Calculated properties

Cu6Pd6Ca (space group C2/m, monoclinic), neutral Pd on the Cu site (Pd(Cu)) (site 2 of 2), cell size N_atoms = 26 by r2SCAN (remark: doubtful: the average over energy may be far from the value at the Fermi level itself, and can even change the other way) -> average DOS within approximately ±0.4 eV of the Fermi level 0.433 states/eV per atom
Mg7In (space group P-6m2), Sn substituting for Mg (site 2 of 3), 4.76% Sn by mBEEF -> average DOS within approximately ±0.4 eV of the Fermi level 0.398 states/eV per atom
IrNiCuS4 (space group Imma, orthorhombic), Co dopant on a Ni site (Co(Ni)), on 1 of 4 sublattice sites by PBEsol -> average DOS within approximately ±0.4 eV of the Fermi level 0.515 states/eV per atom
Pt3RhSr2Si4 (space group P-4m2, tetragonal), Eu dopant on a Sr site (Eu(Sr)), on 1 of 8 sublattice sites by HSE12 -> average DOS within approximately ±0.4 eV of the Fermi level 0.313 states/eV per atom, spin polarization near E_F 0.58 %, net spin magnetic moment per cell 7.151 μB, largest local spin magnetic moment μ_spin 6.932 μB
CuPd5As (space group P4/mmm, tetragonal) by AM05 -> average DOS within approximately ±0.4 eV of the Fermi level 0.670 states/eV per atom
Al2GaCuRh2Hf3 (space group Cm, monoclinic) by M06-SX -> average DOS within approximately ±0.4 eV of the Fermi level 0.199 states/eV per atom
Pt3MnSr2Si4 (space group C222, orthorhombic), Co dopant on a Pt site (Co(Pt)) (4-fold site), on 1 of 9 sublattice sites by vdW-DF2 (remark: doubtful) -> average DOS within approximately ±0.4 eV of the Fermi level 0.589 states/eV per atom, spin polarization near E_F -10.76 %, net spin magnetic moment per cell 6.49 μB, largest local spin magnetic moment μ_spin 2.500 μB
Ti2Hf4Si3Ge (space group Amm2, orthorhombic) by SCAN+rVV10 -> average DOS within approximately ±0.4 eV of the Fermi level 0.744 states/eV per atom, alloy formation enthalpy from the P4/mbm parent compounds Hf2TiSi2 and Hf2TiGe2 1.349 meV per atom
Pd3Au2Al (space group C2/m), neutral Al vacancy, 36-atom cell by HSE12s -> average DOS within approximately ±0.4 eV of the Fermi level 0.212 states/eV per atom
CaPtAs (space group P-6m2) by HISS (remark: doubtful) -> average DOS within approximately ±0.4 eV of the Fermi level 0.303 states/eV per atom
Ga4Eu (space group I4/mmm, tetragonal) by PBEsol (remark: doubtful) -> average DOS within approximately ±0.4 eV of the Fermi level 0.794 states/eV per atom
Ta3RhCo8 (space group P2/m), V substituting for Ta (next to 12 Co), 1 in 6 by PBEsol -> average DOS within approximately ±0.4 eV of the Fermi level 1.036 states/eV per atom
TiSn2Te3Se3 (space group P1, triclinic) by r2SCAN+rVV10 -> average DOS within approximately ±0.4 eV of the Fermi level 0.504 states/eV per atom
L12 Co3V by rev-vdW-DF2 -> average DOS within approximately ±0.4 eV of the Fermi level 1.013 states/eV per atom
Bi2SnZn (space group I-42d, tetragonal), Pb dopant on a Sn site (Pb(Sn)), on 1 of 8 sublattice sites by PBEsol -> average DOS within approximately ±0.4 eV of the Fermi level 0.173 states/eV per atom
Zn3ScMg (space group P2_1/m, monoclinic) by optPBE-vdW -> average DOS within approximately ±0.4 eV of the Fermi level 0.530 states/eV per atom
Al2Co2Si (space group P-3m1, trigonal), Cd dopant on an Al site (Cd(Al)), on 1 of 12 sublattice sites by optB86b-vdW -> average DOS within approximately ±0.4 eV of the Fermi level 0.608 states/eV per atom
Cu3SrSi2 (space group P6_3/mmc, hexagonal) by HSE06 -> average DOS within approximately ±0.4 eV of the Fermi level 0.336 states/eV per atom
Cu2NbZrSi4 (space group P4mm, tetragonal) by TM -> average DOS within approximately ±0.4 eV of the Fermi level 0.218 states/eV per atom
Sr2Al3Sn (space group R-3m), Na substituting for Sr, 1 in 8 by HSE06 -> average DOS within approximately ±0.4 eV of the Fermi level 0.334 states/eV per atom
Ca2Zn7Al (space group P-4m2), neutral Ca interstitial, 30-atom cell by LDA -> average DOS within approximately ±0.4 eV of the Fermi level 0.423 states/eV per atom
Al4CuCo (space group P3m1, trigonal), Si dopant on an Al site (Si(Al)) (next to 9 Al and 3 Cu), on 1 of 16 sublattice sites by r2SCAN -> average DOS within approximately ±0.4 eV of the Fermi level 0.410 states/eV per atom, spin polarization near E_F -22.04 %, net spin magnetic moment per cell 3.738 μB, largest local spin magnetic moment μ_spin 1.070 μB
Ru7Ge2Si5 (space group P4/mmm, tetragonal), Ga dopant on a Si site (Ga(Si)) (site 2 of 3), 10% Ga substitution by PBEsol -> average DOS within approximately ±0.4 eV of the Fermi level 0.188 states/eV per atom
Cu4Pd2Ca2P5 (space group I4/mmm, tetragonal) by r2SCAN+SOC -> average DOS within approximately ±0.4 eV of the Fermi level 0.279 states/eV per atom